We ran transition-state theory on HSE06-D3(BJ)//r2SCAN+rVV10 on tetrakis(dimethylamido)hafnium adsorbed on a full inhibitor layer of acetylacetone (enol) (bound by Hacac + OH* → C5H7O2* + H2O; 2.0 per nm²) on amorphous TiO2 surface with an OH density of 4.1 nm⁻² (lateral cell area: 1.46 nm²) (remark: not checked against measurements; one patch of a glass that a learned potential made; with estimated vibrations) and found that its Arrhenius activation energy of molecular desorption (250 °C) is 1.14 eV, its log10 of the rate constant of molecular desorption in s⁻¹ (150 °C) is 10.4 and its log10 of the rate constant of molecular desorption in s⁻¹ (250 °C) is 13.0. When vacancy-mediated Co diffusion in TiAlN2 (#141) (alloy with ordered site occupancy, diffusing atom at a N lattice site, forming a pair with a missing N atom) is calculated with r2SCAN (remark: this method missed its lab check; a lower path may be missing), the activation energy of diffusion at a fixed vacancy concentration is 2.46 eV.